Calculated properties

## keutschite (AgCu2AsS4)
time-dependent r2SCAN results
main EELS peak energy (TDDFT): 19.9 eV